Simulation summary

[HSE06 on r2SCAN geometries] SiO₂, PKA on the O sublattice, α-quartz lattice, CN = 2 (Si), N_atoms = 180, T = 0 K, angle of recoil to [101̄0] ≈ 3°, to an outward bond vector = 28°, impact parameter b = 0.8 Å for Si at 1.4 Å along the recoil direction, E_PKA = 35.7 eV, single run (remark: not checked against measurements): energy stored in the relaxed damage = 5.62 eV
[r2SCAN meta-GGA] hexagonal SiC (space group P6₃mc), PKA on the C sublattice, 4H, [0.45 0.55 -1 0.12] PKA from one of the symmetry-inequivalent sites, CN = 4 (Si), 192-atom box, 0 K, E_PKA = 51.4 eV, 26° off a NN direction, impact parameter b = 0.8 Å for C at 3.0 Å downrange, single run (remark: not checked against measurements): energy stored in the relaxed damage = 9.23 eV
[PBEsol on r2SCAN geometries] InGaZnO₄ (indium gallium zinc oxide), PKA on the O sublattice, layered, ordered Ga/Zn sites, lattice constants b < a < c, 1 Ga + 3 In neighbours, 182 atoms, T = 0 K, PKA direction [1 -0.25 -0.31], 65° from the nearest bond direction, impact parameter 0.7 Å on the O atom 4.5 Å along the path, single run with E_PKA = 13.1 eV (remark: not checked against measurements; may depend on the k-points and the cell's size): energy stored in the relaxed damage = 4.97 eV
[HSE06 on r2SCAN geometries] WS₂ (tungsten sulfide), PKA on the W sublattice, 2H, atom with 6 S neighbours, 150-atom supercell, 0 K, lattice constants from r2SCAN+rVV10, PKA direction ≈3° from [101̄0], 65° from the direction to a bonded neighbour, path passing 1.4 Å from the W atom 2.8 Å along it, one MD run with a 35.7 eV PKA (remark: not checked against measurements): energy stored in the relaxed damage = 10.76 eV
[HSE06 on r2SCAN geometries] cubic GaP (gallium phosphide) (space group F4̄3m), PKA on the P sublattice, PKA coordinated by 4 Ga, 144-atom supercell, 0 K, recoil direction [-0.2 -1 -0.57], 29° from the direction to a bonded neighbor, impact parameter 1.1 Å with the Ga atom 2.1 Å ahead, single trajectory, PKA energy 20.6 eV (remark: not checked against measurements): energy stored in the relaxed damage = 4.33 eV
[r2SCAN molecular dynamics] hexagonal GaN (gallium nitride) (space group P6₃mc), PKA on the Ga sublattice, wz structure, 4 N nearest neighbours, 192 atoms at 0 K, kick direction [0.78 0.11 -0.89 -1], angular offset 52° from a neighbour bond, impact parameter 1.1 Å relative to the Ga atom 4.4 Å along the path (remark: not checked against measurements): energy stored in the relaxed damage (after a recoil of 29.7 eV) = 11.37 eV
[HSE06 on r2SCAN geometries] cubic AlAs (aluminum arsenide) (space group F4̄3m), PKA on the As sublattice, individual trajectory, 144-atom cell, T = 0 K, struck atom bound to 4 Al atoms and given 13.1 eV of kinetic energy, directed about 3° from [100] and 52° from the direction of a bonding partner, Al atom 4.3 Å forward along the recoil axis at a lateral offset of 1.9 Å (remark: not checked against measurements): energy stored in the relaxed damage = 5.66 eV
[RPBE on r2SCAN geometries] Si₂N₂O, PKA on the Si sublattice, in sinoite (c < b < a), an atom bonded to 3 N and 1 O in a 200-atom cell at 0 K, recoiling along [-1 -0.34 0.94], 36° off-bond, 0.9 Å from the N atom 3.8 Å ahead, one 32.6 eV recoil event (remark: not checked against measurements; run without spin, though a magnetic state lies lower): energy stored in the relaxed damage = 14.46 eV
[r2SCAN meta-GGA] ordered In₀.₅Ga₀.₅As, PKA on the Ga sublattice, ZB with CuAu ordering, 4 As nearest neighbours, 144-atom cell, 0 K, PKA direction [-0.41 -1 -0.02], 41° off the nearest-neighbour bond, straight-line miss distance 1.3 Å at the As atom 4.7 Å ahead, single run at 24.8 eV (remark: not checked against measurements): energy stored in the relaxed damage = 5.21 eV
[r2SCAN molecular dynamics] hexagonal AlN (aluminum nitride) (space group P6₃mc), PKA on the Al sublattice, wurtzite phase, PKA bonded to 4 N, 192 atoms, T = 0 K, launched ~3° off [0001̄] and 69° off the vector to a bonded neighbor, aimed to miss the N atom 3.1 Å ahead by 0.2 Å (remark: not checked against measurements): energy stored in the relaxed damage (after a recoil of 106 eV) = 11.96 eV
[RPBE on r2SCAN geometries] BN, recoiling B atom, hexagonal BN structure, bonded to 3 N, 192-atom cell at 0 K, at r2SCAN+rVV10's lattice, kicked along [-0.46 -0.54 1 -0.4], 46° from pointing at a bonded neighbour, on a line that passes 1.0 Å from the N atom 1.0 Å ahead, one trajectory after a recoil of 24.8 eV (remark: not checked against measurements): energy stored in the relaxed damage = 12.44 eV